Calculated properties

Crystal; System; Functional; Remark; Result
the gas-phase protolysis Ir(acac)(CO)2 + HCl → IrCl(CO)2 + Hacac; Hacac: acetylacetone (enol), acac: acetylacetonate; r2SCAN-D4//ωB97X-D3(BJ); the same calculation in ωB97M-V missed its lab check on transition metals' reaction enthalpies; reaction enthalpy at 298 K 81.4 kJ/mol
metathesis reaction GaF₃ + BCl₃ → GaClF₂ + BCl₂F in the gas phase; -; CCSD(T)//ωB97X-D3(BJ); not checked against measurements; reaction enthalpy at 298 K -93.6 kJ/mol
the gas-phase oxidative addition RhCl(CO) + SiH4 → RhH(SiH3)Cl(CO); -; r2SCAN-D4//ωB97X-D3(BJ); the same calculation in ωB97M-V missed its lab check on transition metals' reaction enthalpies; reaction enthalpy at 298 K -206.6 kJ/mol
insertion AlH(CH₃)₂(g) + SiH₂(g) → Al(SiH₃)(CH₃)₂(g); -; PBE0-D3(BJ)//ωB97X-D3(BJ); -; reaction enthalpy at 298 K -250.7 kJ/mol
gas-phase reaction SiBr3Cl → SiBr2Cl + Br; -; optB88-vdW//PBE0-D3(BJ); -; reaction enthalpy at 298 K 346.7 kJ/mol
gas-phase reaction AlMe2(NMe2) → AlHMe2 + MeN=CH2; -; CCSD(T)//PBE0-D3(BJ); not checked against measurements; reaction enthalpy at 298 K 186.7 kJ/mol
gas-phase abstraction SiH(N(CH3)2)3 + OH → Si(N(CH3)2)3 + H2O; -; ωB97M-V//ωB97X-D3(BJ); -; "reaction enthalpy at 298 K -88.7 kJ/mol; Gibbs energy of reaction at 100 °C and 1 bar -101.3 kJ/mol; Gibbs energy of reaction at 200 °C and 1 bar -104.4 kJ/mol; Gibbs energy of reaction at 300 °C and 1 bar -107.3 kJ/mol; Gibbs energy of reaction at 400 °C and 1 bar -110.1 kJ/mol"
homogeneous gas-phase protolytic reaction between CoCl₂ and HI producing CoClI and HCl; -; CCSD(T)//ωB97X-D3(BJ); the same calculation in ωB97M-V missed its lab check on transition metals' reaction enthalpies; reaction enthalpy at 298 K -15.8 kJ/mol
gas-phase reaction Ti(NMe2)3(OtBu) → Ti(NMe2)3(OH) + Me2C=CH2; -; ωB97M-V//PBE0-D3(BJ); not checked against measurements; "reaction enthalpy at 298 K 75.0 kJ/mol; Gibbs energy of reaction at 298 K and 1 bar 19 kJ/mol; Gibbs energy of reaction at 500 K and 1 bar -22 kJ/mol; Gibbs energy of reaction at 700 K and 1 bar -63 kJ/mol"
gas-phase abstraction Mo(PhEt)2 + H → Mo(cyclo[C(CH2CH2)CHCHCHCHCH])(PhEt) + H2; PhEt: ethylbenzene; PW6B95-D3(BJ)//ωB97X-D3(BJ); the same calculation in ωB97M-V missed its lab check on transition metals' reaction enthalpies; reaction enthalpy at 298 K -12.3 kJ/mol
metathesis reaction RhF₆ + AlCl₃ → RhClF₅ + AlCl₂F in the gas phase; -; PBE0-D3(BJ)//ωB97X-D3(BJ); not checked against measurements; reaction enthalpy at 298 K -57.8 kJ/mol
gas-phase reaction Mo(MeCp)(CO)2(NO) + H2 → MoH(CO)2(NO) + MeCpH; -; ωB97M(2)//PBE0-D3(BJ); not checked against measurements; reaction enthalpy at 298 K 333.4 kJ/mol
gas-phase reaction Ru(C2H5)Cp(CO) + Si(CH3)(OSiH3)3 → Ru(Si(OSiH3)3)(C2H5)(CH3)Cp(CO); "second reactant: a molecular model of a methyl; surface modeled: a low-k organosilicate"; PBE0-D3(BJ)//ωB97X-D3(BJ); not checked against measurements; reaction enthalpy at 298 K 2.9 kJ/mol
the gas-phase protolysis Ga(C2H5)3 + HI → Ga(C2H5)2I + C2H6; -; PBE0-D3(BJ)//ωB97X-D3(BJ); -; reaction enthalpy at 298 K -173.9 kJ/mol
gas-phase reaction CH3CH(CH3)OH → CH3C(CH3)OH + H; -; ωB97M(2)//PBE0-D3(BJ); not checked against measurements; reaction enthalpy at 298 K 393.5 kJ/mol
gas-phase reaction Si(nPr)(OMe)3 + H2O → Si(nPr)(OH)(OMe)2 + MeOH; -; r2SCAN-D4//PBE0-D3(BJ); not checked against measurements; reaction enthalpy at 298 K 0.4 kJ/mol
gas-phase reaction WOBr4 + H2 → W(O)HBr3 + HBr; -; ωB97M-V//PBE0-D3(BJ); not checked against measurements; "reaction enthalpy at 298 K 49.0 kJ/mol; Gibbs energy of reaction at 298 K and 1 bar 36 kJ/mol; Gibbs energy of reaction at 500 K and 1 bar 28 kJ/mol; Gibbs energy of reaction at 700 K and 1 bar 21 kJ/mol"
the gas-phase oxidative addition RhCp + HCl → RhHCpCl; -; CCSD(T)//ωB97X-D3(BJ); the same calculation in ωB97M-V missed its lab check on transition metals' reaction enthalpies; reaction enthalpy at 298 K -207.0 kJ/mol
gas-phase reaction CH3CH(CH3)NCHCHNC(CH2)CH3 → CH3C(CH2)NCHCHNC(CH3)CH3 + H; -; ωB97M(2)//PBE0-D3(BJ); not checked against measurements; reaction enthalpy at 298 K 330.3 kJ/mol
gas-phase reaction Ti(OMe)4 + H2 → TiH(OMe)3 + MeOH; -; PBE0-D3(BJ); not checked against measurements; "reaction enthalpy at 298 K 132.7 kJ/mol; reaction entropy at 298 K and 1 bar 40 J/(mol K)"
gas-phase protolysis RuCp2 + HCOOH → Ru(HCOO)Cp + CpH; -; PW6B95-D3(BJ)//ωB97X-D3(BJ); the same calculation in ωB97M-V missed its lab check on transition metals' reaction enthalpies; reaction enthalpy at 298 K 200.9 kJ/mol
the gas-phase abstraction Co(tmeda)Cl2 + SiH3 → Co(tmeda)Cl + SiH3Cl; tmeda: tetramethylethylenediamine; PW6B95-D3(BJ)//ωB97X-D3(BJ); the same calculation in ωB97M-V missed its lab check on transition metals' reaction enthalpies; reaction enthalpy at 298 K -43.0 kJ/mol
gas-phase reaction Ru(C6H6)(chd) → Ru(chd) + C6H6; chd: 1,3-cyclohexadiene; rev-vdW-DF2//PBE0-D3(BJ); not checked against measurements; reaction enthalpy at 298 K 303.4 kJ/mol
insertion AlCl₃(g) + SiF₂(g) → Al(SiClF₂)Cl₂(g); -; CCSD(T)//ωB97X-D3(BJ); -; reaction enthalpy at 298 K -76.9 kJ/mol
gas-phase reaction Ru(EtCp)Et(CO)2 → Ru(EtCp)H(CO)2 + C2H4; -; CCSD(T)//PBE0-D3(BJ); not checked against measurements; reaction enthalpy at 298 K 61.3 kJ/mol
formation of MoO₂Cl and SiCl₄ from MoO₂Cl₂ and SiCl₃ via gas-phase abstraction; -; ωB97M-V//ωB97X-D3(BJ); this method missed its lab check on transition metals' reaction enthalpies; "reaction enthalpy at 298 K -64.5 kJ/mol; Gibbs energy of reaction at 100 °C and 1 bar -62.6 kJ/mol; Gibbs energy of reaction at 200 °C and 1 bar -62.0 kJ/mol; Gibbs energy of reaction at 300 °C and 1 bar -61.4 kJ/mol; Gibbs energy of reaction at 400 °C and 1 bar -60.7 kJ/mol"
gas-phase reaction ScCp2Cl → ScCp2 + Cl; -; ωB97M-V//PBE0-D3(BJ); not checked against measurements; reaction enthalpy at 298 K 484.5 kJ/mol
the gas-phase reaction CH3N(CH3)CHCH2 → CH3NCHCH2 + CH3; -; RPBE//PBE0-D3(BJ); -; reaction enthalpy at 298 K 239.1 kJ/mol
gas-phase reaction CH3CH2SH + Si(NH2)4 → NH3 + Si(NH2)3(SCH2CH3); "second reactant: a molecular model of an amino group; surface modeled: silicon nitride"; r2SCAN-D4//ωB97X-D3(BJ); not checked against measurements; reaction enthalpy at 298 K 5.7 kJ/mol
the gas-phase ligand exchange Cu(iPr-amd) + SiH3N(CH3)2 → Cu(N(CH3)2) + SiH3N(C(CH3)(NCH(CH3)2))(CH(CH3)2); iPr-amd: N,N'-diisopropylacetamidinate; PBE0-D3(BJ)//ωB97X-D3(BJ); not checked against measurements; reaction enthalpy at 298 K 78.9 kJ/mol
the gas-phase reaction Al(NEt2)3 + H2S → Al(NEt2)2(SH) + HNEt2; -; PBE0-D3(BJ); not checked against measurements; "reaction enthalpy at 298 K -36.0 kJ/mol; reaction entropy at 298 K and 1 bar 42 J/(mol K)"
gas-phase reaction Sn(acac)2 + H2O → Sn(OH)(acac) + Hacac; acac: acetylacetonato; PBE0-D3(BJ); not checked against measurements; "reaction enthalpy at 298 K 33.7 kJ/mol; reaction entropy at 298 K and 1 bar 52 J/(mol K)"